K2BaIrO5 (space group Immm), at 4 GPa
functional: BLYP
density of electronic states g(E) within roughly 0.2 eV on either side of the Fermi level: 0.666 states/eV per atom

NiPt5Cu4 (space group P4/mmm)
functional: PET-OMat-S (machine-learned potential)
lowest zone-centre optic mode frequency (negative when imaginary): 38.76 cm⁻¹

LiLaTi2O6 (space group R3)
functional: r2SCAN
calculated E_g (direct): 3.154 eV

Fe2WV2 (space group R-3m)
functional: r2SCAN
remark: doubtful
elastic tensor component C13: 119.8 GPa
elastic tensor component C33: 283.7 GPa
elastic tensor component C44: 95.03 GPa
largest atomic spin magnetic moment: 2.524 μ_B
Poisson's ratio ν_H in the Hill approximation: 0.275
isotropic aggregate V_P: 5.614 km s⁻¹

Pt5Cu (space group P-6m2)
functional: PBEsol+SOC
density of electronic states g(E) within roughly 0.2 eV on either side of the Fermi level: 1.226 states/eV per atom

AgNaKRbF6 (space group F-43m)
functional: PBEsol
remark: without LO-TO splitting
highest-frequency Γ mode without LO–TO splitting: 470 cm⁻¹

tungsten diselenide (space group P-6m2)
functional: GW (G0W0@PBEsol)
calculated E_g (direct): 2.170 eV
measured: WSe2 (2H, P63/mmc): smallest direct gap 1.73 eV

titanium(III) oxyfluoride (space group P41212)
functional: HSE06
total magnetic moment per atom: 0.33 μB/atom

NbS (space group Fm-3m)
functional: PET-MAD-S 1.6 (machine-learned potential)
total energy with respect to the NiAs structure type: 493.0 meV atom⁻¹

InCoSc2 (space group P4/mmm)
functional: HSE06
remark: doubtful
total magnetic moment per atom: 0.27 μB/atom

Ag8Ti (space group I4/mmm)
functional: vdW-DF-cx
density of electronic states g(E) within roughly 0.2 eV on either side of the Fermi level: 0.693 states/eV per atom
DOS spin polarization near E_F: 23.07 %
largest atomic spin magnetic moment: 0.880 μ_B

SnCd3Pb2S6 (space group P3m1), lattice fixed to that of Pb2Cd3SnSe6
functional: PBEsol
remark: doubtful: this method may have relaxed the cell to another structure than the given one
median energy of optical transitions: 2.842 eV

As2SO2 (space group C2), +4.5% biaxial strain in the (001) plane
functional: HSE06+BSE
E_b (lowest direct exciton): 0.726 eV
spectral position of the lowest-energy bright exciton: 3.138 eV
BSE refractive index at 589 nm: 2.404

MgPbS2 (space group P3m1)
functional: HSE06@PBE
calculated E_g (direct): 2.328 eV

La2CoPtO6 (space group P21/c), spins ferromagnetic
functional: HSE06
remark: doubtful: the k-points may have missed a band edge, or a crossing of bands
calculated VBM–CBM gap: 2.98 eV

Ni3PtCo4 (space group C2/m)
functional: mBEEF
total magnetic moment per atom: 1.25 μB/atom